DFT results

Au3Sb (space group Pnma) | r2SCAN | field gradient Vzz (Sb) 2.75 ×10²¹ V/m² | field gradient's asymmetry (Sb) 0.11 | quadrupole coupling size (Sb) 36.1 MHz | highest NQR line (Sb) 10.8 MHz